Task: estimate the DFT-LDA result for In2Al2P3Sb (R3m).
Answer: CBM effective mass 0.09 mₑ